* gaseous MoOBr3⁻, triplet, anion of: tribromooxomolybdenum: B2GP-PLYP-D3(BJ)//ωB97X-D3(BJ) (remark: the singlet is spin-contaminated, so the true gap is probably about twice this) electronic energy of the singlet relative to the triplet 0.28 eV
* w-CoO(0001) with a bridging OH density of 5.7 × 10¹⁴ cm⁻² (Co native oxide model), reaction [C2H3O2]* + Hf(NMe2)4 → NMe2* + [C2H3O2]Hf(NMe2)3* (Hf(NMe2)4 = tetrakis(dimethylamido)hafnium) at a full inhibitor layer of acetic acid (bound by AcOH + OH* → C2H3O2* + H2O; 5.7 per nm²), less one molecule per cell,, surface cell area 1.40 nm², p = 10 Pa: transition-state theory on r2SCAN+rVV10 (remark: not checked against measurements; from a constrained structure, not a true saddle; other bonds change too; the top may be a constrained point on the way into the layer; with estimated vibrations) log10 of the prefactor of the reaction from the adsorbed state in s⁻¹ (250 °C) 8.0, log10 of the rate constant of the reaction from the adsorbed state in s⁻¹ (250 °C) -10.0
* bare (100) face of TiN, reaction [C4H7O]* + Ru(dmbd)(CO)3 → [C4H7O]Ru(dmbd)(CO)2* + CO (Ru(dmbd)(CO)3 = tricarbonyl(2,3-dimethylbutadiene)ruthenium) at a full inhibitor layer of butanal (bound by butanal → C4H7O* + ½ H2; 5.6 per nm²), surface cell area 1.78 nm², p = 10 Pa: transition-state theory on rev-vdW-DF2//r2SCAN+rVV10 (remark: not checked against measurements; a spectator ligand has slipped on or left its metal; with estimated vibrations) Arrhenius activation energy of the reaction from the adsorbed state (250 °C) 3.31 eV, log10 of the rate constant of the reaction from the adsorbed state in s⁻¹ (250 °C) -20.8, log10 of the reverse rate constant in s⁻¹ (250 °C) 12.0, log10 of the reaction probability per collision (250 °C) -34.8
* In(acac)3 adsorbed on hydroxylated wurtzite ZnO(0001), with 5.6 bridging OH per nm², coverage 0.69 per nm², intact: rev-vdW-DF2//r2SCAN+rVV10 (remark: not checked against measurements; partly dissociated, with a bond stretched by over 18%; the slab has an unscreened polarization field; a bond of the surface opens) adsorption energy (negative if bound) -1.77 eV
* tetragonal PbTiO3 (space group P4mm), interstitial Cu: DD-RSH-CAM (remark: a lower state may be missing; this method missed its lab check on levels) zero phonon line (hole capture at charge +1) 2.79 eV, relaxation energy (hole capture at charge +1) 1.61 eV, mean phonon energy (hole capture at charge +1) 47 meV, classical barrier to nonradiative capture (hole capture at charge +1) 0.22 eV, emission peak if radiative (hole capture at charge +1) 1.18 eV, emission width at 300 K (hole capture at charge +1) 0.76 eV
* free-standing HfO2 slab (parent phase: monoclinic P21/c, orientation: (011), cation layers: 8), biaxially strained by -3%, no adsorbates: r2SCAN+rVV10 (remark: not checked against measurements) effective coordination number in cation layer 1 (counted from the surface, mean of both faces) 5.1, effective coordination number in cation layer 2 (counted from the surface, mean of both faces) 6.1, effective coordination number in cation layer 3 (counted from the surface, mean of both faces) 6.7, effective coordination number in cation layer 4 (counted from the surface, mean of both faces) 6.7
* reaction LaCl3(OH2)⁺(g) → LaCl2(OH2)(g) + Cl⁺(g): ωB97M-V//ωB97X-D3(BJ) (remark: not checked against measurements) dissociation energy at 0 K 8.80 eV
* quartz (SiO2) (space group P3221, no. 154), S_O-H_i pair, charge -1, C1 symmetry, atom: the defect's H, with 1 Si as neighbours: r2SCAN single-atom (Einstein) wavenumber (stiffest axis, with all other atoms held) 2206 cm-1, single-atom (Einstein) wavenumber (middle axis, with all other atoms held) 1127 cm-1, single-atom (Einstein) wavenumber (softest axis, with all other atoms held) 1053 cm-1
* surface reaction MoF6* + B* ⟶ MoF5* + BF* on the Mo(110) slab: harmonic transition-state theory on r2SCAN+rVV10//rev-vdW-DF2 (remark: the same calculation in rev-vdW-DF2 missed its lab check on barriers; further bonds break past the saddle) log10 of the backward rate constant in s⁻¹ (300 °C, per site at unit coverages) -14.5
* W (space group Im-3m), Re on W's site: r2SCAN (remark: the same calculation in PBEsol missed its lab check) isotropic principal value of the elastic dipole (positive if it expands the crystal) -2.2 eV
* a-InGaZnO4 (low density, 5.53 g/cc), O atom (neighbours In at 2.03 Å (which has 6 O), In at 2.04 Å (5 O), In at 2.19 Å (5 O)), pristine structure from quench run 4, 1 eV line broadening, absolute energy scale set by the measured peak of ZnO: LAK with a full core hole on r2SCAN geometries (remark: such values missed their lab check; a learned potential made the glass) onset of the O K-edge absorption (where the cross-section reaches 0.25 Mb) 530.94 eV, centroid of the O K-edge absorption (over 528 to 548 eV) 538.33 eV, peak energy of the O K-edge absorption (1st of 5 peaks) 532.3 eV, peak energy of the O K-edge absorption (2nd of 5 peaks) 534.2 eV, peak energy of the O K-edge absorption (3rd of 5 peaks) 536.7 eV, peak energy of the O K-edge absorption (4th of 5 peaks) 539.6 eV
* the gas-phase dissociation RuO3F2 → RuO3F + F: r2SCAN-D4//ωB97X-D3(BJ) (remark: not checked against measurements) bond dissociation energy at 0 K 2.27 eV
* V_O–F complex near the a-HfO2/a-In2O3 interface, 6.5 angstroms inside the In2O3 (amorphous) from interface 1: r2SCAN (remark: one site in one model; not checked against measurements) binding energy (positive if bound) relative to a free F atom (charge +1 before and after) 5.94 eV
* free pair of neutral lithium and manganese atoms, lowest-energy state found, classical scattering from the repulsive branch, Mn incident on Li at rest, as a function of laboratory energy: scalar-relativistic r2SCAN (remark: not checked against measurements) nuclear stopping cross section (at 892 eV) 264 eV Å², nuclear stopping cross section (at 2675 eV) 392 eV Å², nuclear stopping cross section (at 8916 eV) 528 eV Å², nuclear stopping cross section (at 26748 eV) 591 eV Å²
* amorphous gallium zinc oxide with an atomic Ga:Zn ratio of 1:5, Ga atom (neighbours O at 1.83, 1.83, 1.99 and 2.21 Å; H at 1.60 Å; nearest metal Zn at 2.91 Å; 1.6 Å from the defect) at an O vacancy holding one H (charge -1; as H on metal; the missing O was bonded to 2 Ga and 1 Zn; nearest metals Ga at 1.7 Å, Zn at 1.8 Å, Ga at 2.5 Å, Zn at 3.1 Å and Zn at 3.3 Å): HSE06 on r2SCAN geometries (remark: such values missed their lab check; a learned potential made the glass; metals trap two of the electrons, and in HSE06 such forms are almost never as stable as charge +1) quadrupole coupling C_Q of ⁷¹Ga 22.8 MHz, field-gradient asymmetry η 0.24
* free-standing (001) slab of polar orthorhombic (Pca21) ZrO2 with 6 cation layers, polar axis c, each side gains 2 HF for every 27 Å² cell, face names follow the film's polarization when cut: one-shot HSE06 on r2SCAN+rVV10 orbitals and geometries (remark: not checked against measurements; the film left that phase as it relaxed, and what it became depends on the search) excess energy per surface area (mean of both faces, relative to the crystal and free HF at 0 K) -1.084 J/m², energy relative to the bulk monoclinic (P21/c) phase and free HF at 0 K -238.7 meV per cation